Calculated properties

formula, space group, system, functional, remark, result
Ni₃Ag₆In₂, "C2/m, monoclinic", -, MACE-MPA-0 (machine-learned potential), -, isotropic shear modulus μ (Hill approximation) 26.19 GPa; Hill Young's modulus EH 72.04 GPa; polycrystalline Poisson's ratio ν (Hill average) 0.376; longitudinal acoustic velocity (polycrystalline average) 3.692 km s⁻¹; polycrystalline transverse sound velocity 1.648 km s⁻¹; ΘD (elastic) 217.5 K
MgVF₆, "Fm3̄m, cubic", -, MACE-MPA-0 (machine-learned potential), -, isotropic shear modulus μ (Hill approximation) 40.76 GPa; Hill Young's modulus EH 103.7 GPa; elastic stiffness constant C11 176.0 GPa; elastic stiffness constant C12 25.67 GPa; elastic stiffness constant C44 26.37 GPa; polycrystalline Poisson's ratio ν (Hill average) 0.272
Mg3InN3, P63/mmc, -, PET-OMat-S (machine-learned potential), -, isotropic shear modulus μ (Hill approximation) 31.36 GPa; Hill Young's modulus EH 83.83 GPa; elastic stiffness constant C11 125.0 GPa; elastic stiffness constant C12 70.77 GPa; elastic stiffness constant C13 41.13 GPa; elastic stiffness constant C33 224.4 GPa
TiCo₄Ni, "F4̄3m, cubic", -, MACE-MPA-0 (machine-learned potential), -, isotropic shear modulus μ (Hill approximation) 81.86 GPa; Hill Young's modulus EH 217.2 GPa; elastic stiffness constant C11 298.2 GPa; elastic stiffness constant C12 164.0 GPa; elastic stiffness constant C44 93.49 GPa; polycrystalline Poisson's ratio ν (Hill average) 0.327
BiSb3P4Se4, P1, on the lattice of BiSb3P4S4, r2SCAN+D3(BJ), -, isotropic shear modulus μ (Hill approximation) 14.60 GPa; Hill Young's modulus EH 36.95 GPa; polycrystalline Poisson's ratio ν (Hill average) 0.265
cobalt trichloride (CoCl₃), "C2/m, monoclinic", -, rev-vdW-DF2, -, isotropic shear modulus μ (Hill approximation) 16.19 GPa; Hill Young's modulus EH 41.07 GPa; polycrystalline Poisson's ratio ν (Hill average) 0.268
SrCu₂BiF₈, "P1̄, triclinic", -, SevenNet-l3i5 (machine-learned potential), -, isotropic shear modulus μ (Hill approximation) 20.78 GPa; Hill Young's modulus EH 54.29 GPa; polycrystalline Poisson's ratio ν (Hill average) 0.306; longitudinal acoustic velocity (polycrystalline average) 3.736 km s⁻¹; polycrystalline transverse sound velocity 1.973 km s⁻¹; ΘD (elastic) 266.7 K
Co₂PtCu₈, "C2/m, monoclinic", -, MACE-MPA-0 (machine-learned potential), -, isotropic shear modulus μ (Hill approximation) 53.68 GPa; Hill Young's modulus EH 143.3 GPa; polycrystalline Poisson's ratio ν (Hill average) 0.334; longitudinal acoustic velocity (polycrystalline average) 4.617 km s⁻¹; polycrystalline transverse sound velocity 2.303 km s⁻¹; ΘD (elastic) 333.7 K
MnCr2B4, Immm, -, MACE-MPA-0 (machine-learned potential), -, isotropic shear modulus μ (Hill approximation) 207.3 GPa; Hill Young's modulus EH 501.2 GPa; polycrystalline Poisson's ratio ν (Hill average) 0.209; longitudinal acoustic velocity (polycrystalline average) 9.579 km s⁻¹; polycrystalline transverse sound velocity 5.810 km s⁻¹; ΘD (elastic) 963.4 K
KTlIn₂Cl₄, "P2/m, monoclinic", -, r2SCAN, -, isotropic shear modulus μ (Hill approximation) 6.39 GPa; Hill Young's modulus EH 17.42 GPa; polycrystalline Poisson's ratio ν (Hill average) 0.363; longitudinal acoustic velocity (polycrystalline average) 2.750 km s⁻¹; polycrystalline transverse sound velocity 1.274 km s⁻¹
TaNb₃W₂Mo₆, "Immm, orthorhombic", -, SevenNet-0 (machine-learned potential), -, isotropic shear modulus μ (Hill approximation) 41.49 GPa; Hill Young's modulus EH 117.8 GPa; polycrystalline Poisson's ratio ν (Hill average) 0.420; longitudinal acoustic velocity (polycrystalline average) 5.084 km s⁻¹; polycrystalline transverse sound velocity 1.888 km s⁻¹; ΘD (elastic) 249.7 K
Hf₃Ti₃Ru₄Ir₂, "P4/mmm, tetragonal", -, SevenNet-l3i5 (machine-learned potential), -, isotropic shear modulus μ (Hill approximation) 37.17 GPa; Hill Young's modulus EH 105.6 GPa; elastic stiffness constant C11 282.8 GPa; elastic stiffness constant C12 172.1 GPa; elastic stiffness constant C13 206.7 GPa; elastic stiffness constant C33 247.9 GPa
LiAg₂TaSe₄, "P4̄2m, tetragonal", -, PET-OMat-S (machine-learned potential), -, isotropic shear modulus μ (Hill approximation) 14.25 GPa; Hill Young's modulus EH 33.29 GPa; elastic stiffness constant C11 45.06 GPa; elastic stiffness constant C12 6.47 GPa; elastic stiffness constant C13 4.10 GPa; elastic stiffness constant C33 33.06 GPa
Cd3Pb3Se2Te4, Cm, -, MACE-MPA-0 (machine-learned potential), -, isotropic shear modulus μ (Hill approximation) 6.64 GPa; Hill Young's modulus EH 17.60 GPa; polycrystalline Poisson's ratio ν (Hill average) 0.325; longitudinal acoustic velocity (polycrystalline average) 2.028 km s⁻¹; polycrystalline transverse sound velocity 1.033 km s⁻¹; ΘD (elastic) 104.2 K
CaMn₃SiGe₃O₁₂, "R3̄, rhombohedral", -, PET-OMat-S (machine-learned potential), not the ground state, isotropic shear modulus μ (Hill approximation) 109.2 GPa; Hill Young's modulus EH 274.6 GPa; elastic stiffness constant C11 341.5 GPa; elastic stiffness constant C12 116.7 GPa; elastic stiffness constant C13 107.0 GPa; elastic stiffness constant C33 352.3 GPa
AgCd₂AlSe₄, "I4̄2m, tetragonal", -, PET-MAD-S 1.6+D3(BJ) (machine-learned potential), -, isotropic shear modulus μ (Hill approximation) 16.06 GPa; Hill Young's modulus EH 43.84 GPa; elastic stiffness constant C11 68.49 GPa; elastic stiffness constant C12 47.65 GPa; elastic stiffness constant C13 47.86 GPa; elastic stiffness constant C33 63.06 GPa
Mg3ZnSeTe3, P3m1, -, PET-OMat-S (machine-learned potential), -, isotropic shear modulus μ (Hill approximation) 14.28 GPa; Hill Young's modulus EH 38.09 GPa; elastic stiffness constant C11 59.26 GPa; elastic stiffness constant C12 30.95 GPa; elastic stiffness constant C13 23.74 GPa; elastic stiffness constant C33 67.68 GPa
ScCd₃AlO₆, "R3m, rhombohedral", -, MACE-MPA-0 (machine-learned potential), -, isotropic shear modulus μ (Hill approximation) 29.92 GPa; Hill Young's modulus EH 83.12 GPa; elastic stiffness constant C11 163.8 GPa; elastic stiffness constant C12 92.91 GPa; elastic stiffness constant C13 96.01 GPa; elastic stiffness constant C33 248.7 GPa
Co₆Ru, "C2/m, monoclinic", -, MACE-MPA-0 (machine-learned potential), -, isotropic shear modulus μ (Hill approximation) 105.7 GPa; Hill Young's modulus EH 270.9 GPa; polycrystalline Poisson's ratio ν (Hill average) 0.281; longitudinal acoustic velocity (polycrystalline average) 6.067 km s⁻¹; polycrystalline transverse sound velocity 3.347 km s⁻¹; ΘD (elastic) 493.0 K
Zr₃Co₂Ga₃, "P6̄2m, hexagonal", -, PET-OMat-S (machine-learned potential), -, isotropic shear modulus μ (Hill approximation) 61.13 GPa; Hill Young's modulus EH 157.0 GPa; elastic stiffness constant C11 190.8 GPa; elastic stiffness constant C12 89.29 GPa; elastic stiffness constant C13 87.21 GPa; elastic stiffness constant C33 181.9 GPa
Sc₃Hf₂TaIr₆, "Cmmm, orthorhombic", -, MACE-MPA-0 (machine-learned potential), -, isotropic shear modulus μ (Hill approximation) 56.53 GPa; Hill Young's modulus EH 153.0 GPa; polycrystalline Poisson's ratio ν (Hill average) 0.353; longitudinal acoustic velocity (polycrystalline average) 4.092 km s⁻¹; polycrystalline transverse sound velocity 1.948 km s⁻¹; ΘD (elastic) 253.9 K
AgCdF₃, "Pm3̄m, cubic", -, PET-OMat-S (machine-learned potential), -, isotropic shear modulus μ (Hill approximation) 11.84 GPa; Hill Young's modulus EH 33.34 GPa; elastic stiffness constant C11 111.4 GPa; elastic stiffness constant C12 34.86 GPa; elastic stiffness constant C44 3.88 GPa; polycrystalline Poisson's ratio ν (Hill average) 0.408
Ta2VFe3, R-3m, -, SevenNet-0 (machine-learned potential), -, isotropic shear modulus μ (Hill approximation) 51.10 GPa; Hill Young's modulus EH 139.4 GPa; elastic stiffness constant C11 238.3 GPa; elastic stiffness constant C12 130.8 GPa; elastic stiffness constant C13 129.8 GPa; elastic stiffness constant C33 291.5 GPa
Pb₃SnSe₄, "Cmmm, orthorhombic", -, PBEsol, -, isotropic shear modulus μ (Hill approximation) 30.16 GPa; Hill Young's modulus EH 76.35 GPa; polycrystalline Poisson's ratio ν (Hill average) 0.266; longitudinal acoustic velocity (polycrystalline average) 3.467 km s⁻¹; polycrystalline transverse sound velocity 1.958 km s⁻¹; ΘD (elastic) 213.9 K
Sn4Pb, P-3m1, -, MACE-MPA-0 (machine-learned potential), -, isotropic shear modulus μ (Hill approximation) 6.20 GPa; Hill Young's modulus EH 17.73 GPa; elastic stiffness constant C11 53.32 GPa; elastic stiffness constant C12 39.77 GPa; elastic stiffness constant C13 33.71 GPa; elastic stiffness constant C33 63.70 GPa
Pt₅Sn₂, "P4/mmm, tetragonal", -, MACE-MPA-0 (machine-learned potential), -, isotropic shear modulus μ (Hill approximation) 46.02 GPa; Hill Young's modulus EH 125.8 GPa; elastic stiffness constant C11 208.4 GPa; elastic stiffness constant C12 143.4 GPa; elastic stiffness constant C13 134.1 GPa; elastic stiffness constant C33 187.3 GPa
VMoNi12In2, I4/mmm, -, PET-OMat-S (machine-learned potential), -, isotropic shear modulus μ (Hill approximation) 79.75 GPa; Hill Young's modulus EH 208.5 GPa; elastic stiffness constant C11 310.9 GPa; elastic stiffness constant C12 91.20 GPa; elastic stiffness constant C13 142.3 GPa; elastic stiffness constant C33 249.9 GPa
BaAg₂GeSSe₃, "P1, triclinic", -, SevenNet-l3i5+D3(BJ) (machine-learned potential), -, isotropic shear modulus μ (Hill approximation) 11.91 GPa; Hill Young's modulus EH 32.32 GPa; polycrystalline Poisson's ratio ν (Hill average) 0.357; longitudinal acoustic velocity (polycrystalline average) 3.056 km s⁻¹; polycrystalline transverse sound velocity 1.442 km s⁻¹; ΘD (elastic) 164.8 K
Lu3HfZn2Al6, R3m, -, PET-OMat-S (machine-learned potential), -, isotropic shear modulus μ (Hill approximation) 66.54 GPa; Hill Young's modulus EH 159.9 GPa; elastic stiffness constant C11 178.8 GPa; elastic stiffness constant C12 42.12 GPa; elastic stiffness constant C13 46.12 GPa; elastic stiffness constant C33 178.7 GPa
AgAlGeS₄, "I4̄, tetragonal", -, PET-OMAD-S+D3(BJ) (machine-learned potential), -, isotropic shear modulus μ (Hill approximation) 20.44 GPa; Hill Young's modulus EH 53.19 GPa; elastic stiffness constant C11 62.13 GPa; elastic stiffness constant C12 27.40 GPa; elastic stiffness constant C13 40.16 GPa; elastic stiffness constant C33 66.43 GPa
KVN2, Fd-3m, -, PET-MAD-S 1.6 (machine-learned potential), -, isotropic shear modulus μ (Hill approximation) 35.53 GPa; Hill Young's modulus EH 96.25 GPa; elastic stiffness constant C11 133.9 GPa; elastic stiffness constant C12 98.44 GPa; elastic stiffness constant C44 56.41 GPa; polycrystalline Poisson's ratio ν (Hill average) 0.354
BaSrPb₂Se₄, "P2/m, monoclinic", -, PET-MAD-S 1.6 (machine-learned potential), -, isotropic shear modulus μ (Hill approximation) 26.87 GPa; Hill Young's modulus EH 67.30 GPa; polycrystalline Poisson's ratio ν (Hill average) 0.252; longitudinal acoustic velocity (polycrystalline average) 3.596 km s⁻¹; polycrystalline transverse sound velocity 2.070 km s⁻¹; ΘD (elastic) 216.4 K